First-principles data

r2SCAN run on triclinic ordered NiGe0.125Si0.875(0 0 1) slab [P-1, No. 2], Ni4GeSi3-terminated, with Ni4Si4 beneath finished: outward relaxation of surface Si atoms relative to the slab center = -0.13 angstrom, outward relaxation of surface Ge atoms relative to the slab center = 0.17 angstrom